Simulation summary

## the aqueous equilibrium [In(NO3)2(H2O)4]⁺ + NO3⁻ ⇌ [In(NO3)3(H2O)3] + H2O, ligand, in any protonation state: nitrate
ωB97M-V/C-PCM//B3LYP-D4 with no outer waters results
remark: the same calculation in ωB97M-V/SMD missed its lab check
log10 of the binding constant at 25 °C: 6.3

## cleavage of adsorbed SiF₂CH₃ into adsorbed SiFCH₃ and F on NbSi₂(10-12)
non-spin-polarized r2SCAN+rVV10//rev-vdW-DF2 results
remark: the same calculation in rev-vdW-DF2 missed its lab check; these minima needn't be the lowest
forward barrier from the local minimum just before the transition state: 0.088 eV
reverse barrier from the local minimum just after the transition state: 0.073 eV

## gallium zinc oxide (amorphous, 1 Ga per 2 Zn), O atom (bonded to 4 Zn; 2.86 Å from the defect) at an O vacancy holding two H (charge 0; as two H on metals; the missing O was bonded to 1 Ga and 3 Zn; nearest metals Zn at 1.6 Å, Ga at 1.9 Å, Zn at 1.9 Å, Zn at 3.0 Å and Zn at 3.2 Å)
r²SCAN results
remark: not checked against measurements; a learned potential made the glass; with the core hole its sign may differ
initial-state O 1s binding-energy shift (relative to its element's mean in the defect-free film): 0.04 eV
initial-state O 1s binding-energy shift (relative to the same atom without the defect): 0.11 eV

## reaction Ru(chd)* + O* → Ru(cyclo[CH2CHCHCHCHCH])* + OH* on Ru(10-11), chd: 1,3-cyclohexadiene
harmonic transition-state theory on r2SCAN+rVV10//rev-vdW-DF2 results
remark: the same calculation in rev-vdW-DF2 missed its lab check on barriers
log10 of the forward rate constant in s⁻¹ (200 °C, per site at unit coverages): 0.5
log10 of the forward rate constant in s⁻¹ (300 °C, per site at unit coverages): 2.8
log10 of the forward rate constant in s⁻¹ (400 °C, per site at unit coverages): 4.4
log10 of the backward rate constant in s⁻¹ (300 °C, per site at unit coverages): 0.8

## Cl on the Si sublattice at the Σ5 (210)[001] symmetric tilt GB of NiSi₂ with the fluorite structure, area per solute atom of 1.30 nm²
RPBE results
remark: not checked against measurements; the cut leaves faces that lie above the crystal's plain ones
Rice-Wang change in the work of separation per solute atom (negative if embrittling) (solute at its most stable site on either fracture surface): -2.70 eV

## β-Si3N4(0001) with 6.0 NH2 and 6.0 NH per nm², band of the antisymmetric Si-N stretch of NH bonded to two Si (one mode per cell) at the reacting site after the step N-H* + SiMe2(NMe2)2 → N-SiMe(NMe2)2* + CH4, 1.5 nm² cell
GGA-PBEsol results
remark: the product may have lower forms
mean length of the stretching bonds: 1.737 Å

## hydroxylated α-cristobalite SiO₂(101) (4.9 OH/nm², single silanols), etch step (*O)2(*S)SiF + HF(g) → (*O)2SiF2 + *SH (HF breaking the Si-S back bond; S in place of one of the site's O neighbours), supercell cross-section 1.63 nm²
HSE06-D3(BJ)//r2SCAN+rVV10 results
remark: r2SCAN+rVV10 missed its lab check on barriers; a higher saddle may lie on the way
activation barrier (from the adsorbed state): 1.76 eV
transition-state energy (relative to the separated reactants): 1.07 eV
reverse barrier: 1.07 eV

## gas-phase dissociative ionization e⁻ + Al(MeCp)Me2 → Al(MeCp)Me⁺ + CH3 + 2 e⁻
ωB97M-V//ωB97X-D3(BJ) results
remark: not checked against measurements
thermochemical threshold energy at 0 K: 8.21 eV

## gas-phase reaction CuCp + H2O → Cu(OH) + CpH
PBE0-D3(BJ) results
remark: not checked against measurements; the saddle lies below the separated products; the barrier from the reactants' complex may be much higher
activation enthalpy at 298 K (one step, from separated reactants): -5.3 kJ/mol
activation entropy at 298 K and 1 bar (one step, from separated reactants): -139 J/(mol K)

## indium zinc oxide (amorphous, 1 In per 1 Zn), O atom (bonded to 2 In and 2 Zn; 2.84 Å from the defect) at interstitial H (charge -1; as H on metal; nearest metals Zn at 1.7 Å, In at 1.9 Å, Zn at 2.5 Å, Zn at 3.2 Å and In at 3.3 Å)
HSE06 on r2SCAN geometries results
remark: such values missed their lab check; a learned potential made the glass; usually not the lowest form at this charge
quadrupole coupling C_Q of ¹⁷O: 1.07 MHz

## zinc-blende SiGe, interstitial hydrogen, an ordered alloy, charge 0, spin 1/2, about C3v symmetry, nucleus: Si with 4 Ge at 2.40 to 2.41 Å and 1 H at 2.54 Å, 5.92 Å from the atom with the most spin, mean of 3 alike
PBEsol on HSE06 geometries results
remark: this charge is never the stable one; probably depends on the cell's size; sensitive to the k-mesh
net spin on the atom (in its Voronoi cell): 0.013 electrons

## gaseous N,N'-di-tert-butylacetamidine (HtBu-amd), C atom (bonded to N and 3 C; C-N 1.46 Å, C-C 1.53 to 1.54 Å), isolated gas-phase molecule
HSE06 ΔSCF on r2SCAN+rVV10 geometries results
core-level C 1s binding energy (from the vacuum level, calibrated to one measured line): 291.00 eV
core-level C 1s binding-energy shift (relative to C bonded to 4 H in gaseous CH4): 0.16 eV